Simulation summary

1. Rb2Li3I5 in C2/m: r²SCAN+rVV10 energy separation between the two highest valence bands 0.08 eV
2. copper tungsten selenide in No. 121: r²SCAN+rVV10 energy separation between the two highest valence bands 0.00 eV
3. Li₅AsS₄Br₂ in No. 38: r²SCAN energy separation between the two highest valence bands 0.12 eV
4. CsRb(BH4)2 in R-3m: r²SCAN energy separation between the two highest valence bands 0.00 eV
5. Tl3LaNd2Te6 in C2/m: r²SCAN+rVV10 energy separation between the two highest valence bands 0.87 eV
6. BaSiH₆ in No. 166: r²SCAN energy separation between the two highest valence bands 0.30 eV
7. KLi2PaBr8 in C2/m: r²SCAN+rVV10 energy separation between the two highest valence bands 0.38 eV
8. CsMgGaBr4 in P21/m: r²SCAN+rVV10 energy separation between the two highest valence bands 0.02 eV
9. Li2LaAlO4 in I-42m: r²SCAN energy separation between the two highest valence bands 0.27 eV
10. C₁₆H₁₅NO₃ in No. 2: r²SCAN+rVV10 energy separation between the two highest valence bands 0.00 eV
11. CsAuC2 in P4/mmm: r²SCAN energy separation between the two highest valence bands 0.00 eV
12. Cs₂MgBe₂Se₄ in No. 12: r²SCAN+rVV10 energy separation between the two highest valence bands 0.03 eV
13. KSmP₄O₁₂ in No. 15: r²SCAN energy separation between the two highest valence bands 0.03 eV
14. Tl₃TbAs₂O₆ in No. 164: r²SCAN energy separation between the two highest valence bands 0.04 eV
15. Cs₂AgIrF₆ in No. 225: r²SCAN energy separation between the two highest valence bands 0.00 eV
16. Mg₂SeS in No. 122: r²SCAN energy separation between the two highest valence bands 0.00 eV
17. Cs₂CaCdCl₆ in No. 225: r²SCAN+rVV10 energy separation between the two highest valence bands 0.00 eV
18. CsK2CdCl5 in Immm: r²SCAN+rVV10 energy separation between the two highest valence bands 0.09 eV
19. RbLaO₂ in No. 166: r²SCAN energy separation between the two highest valence bands 0.00 eV
20. KNaI₂ in No. 166: r²SCAN+rVV10 energy separation between the two highest valence bands 0.00 eV
21. C₁₂H₈O₄Pb in No. 15: r²SCAN+rVV10 energy separation between the two highest valence bands 0.00 eV
22. rhenium tetraphosphide in No. 61: r²SCAN energy separation between the two highest valence bands 0.15 eV
23. C₁₆H₁₀AgClN₂O₄ in No. 7: r²SCAN+rVV10 energy separation between the two highest valence bands 0.00 eV
24. KLiTiO₃ in No. 63: r²SCAN energy separation between the two highest valence bands 0.00 eV